ωB97X-D3(BJ) gives gaseous YCl3(AsH3)⁻ (doublet, anion of: (arsine)trichloroyttrium) a Hirshfeld spin population on the arsine ligand of 0.26.